DFT results

Calculations on Mo$_{3}$S$_{8}$Te$_{6}$W$_{4}$ (space group #174) with DD-r²SCANH with spin-orbit coupling yield an excess of the least direct gap over the band gap by DD-r2SCANH of 0.00 eV.
Calculations on Cu$_{6}$KNaS$_{4}$ (space group #8) with DD-r²SCANH with spin-orbit coupling yield an excess of the least direct gap over the band gap by DD-r2SCANH of 0.09 eV.
With DD-r²SCANH with spin-orbit coupling, we obtain for hafnium oxysulfide (space group #198) an excess of the least direct gap over the band gap by DD-r2SCANH of 0.81 eV.
With DD-r²SCANH with spin-orbit coupling, we obtain for O$_{8}$SnZr$_{3}$ (space group #121) an excess of the least direct gap over the band gap by DD-r2SCANH of 0.08 eV.
With DD-r²SCANH with spin-orbit coupling, we obtain for Cu$_{2}$Ga$_{2}$SSe$_{3}$ (space group #5) an excess of the least direct gap over the band gap by DD-r2SCANH of 0.00 eV.
Calculations on SbSiTe3 (space group R-3) with DD-r²SCANH with spin-orbit coupling yield an excess of the least direct gap over the band gap by DD-r2SCANH of 0.00 eV.
With DD-r²SCANH with spin-orbit coupling, we obtain for Zn2InAsSe2 (space group P3m1) an excess of the least direct gap over the band gap by DD-r2SCANH of 0.00 eV.
With DD-r²SCANH with spin-orbit coupling, we obtain for BiRbSn (space group #20) an excess of the least direct gap over the band gap by DD-r2SCANH of 0.06 eV.
With DD-r²SCANH with spin-orbit coupling, we obtain for CeZr2GeO8 (space group I-42m) an excess of the least direct gap over the band gap by DD-r2SCANH of 0.00 eV.
With DD-r²SCANH with spin-orbit coupling, we obtain for YBiO4 (space group P2/c) an excess of the least direct gap over the band gap by DD-r2SCANH of 0.06 eV.
Calculations on PbF2 (space group Fm-3m) with DD-r²SCANH with spin-orbit coupling yield an excess of the least direct gap over the band gap by DD-r2SCANH of 0.13 eV.
With DD-r²SCANH with spin-orbit coupling, we obtain for CdGa2SiP4 (space group P-42m) an excess of the least direct gap over the band gap by DD-r2SCANH of 0.03 eV.